We ran PET-MAD-S 1.6 (machine-learned potential) on a neutral vacant C site (next to 2 Nb and 4 Ti) in CNNbTi (I4̄m2) (32-atom cell, from the pure elements) and found that its defect formation enthalpy ΔHf is 1.17 eV.
We ran PBE0@PBE on a two-dimensional crystal of Ga₃In₃Se₅Te (Cm) (1 layer) (remark: doubtful) and found that its ionization potential is 6.44 eV.
We ran PBEsol on a neutral vacant Sb site in aluminium antimonide (AlSb) (F4̄3m) (32-atom cell, Sb-rich) and found that its defect formation enthalpy ΔHf is 3.63 eV.
When ordered In₀.₈Al₀.₂P (R3m) is calculated with PET-MAD-S 1.6 (machine-learned potential), the compression modulus is 67 GPa.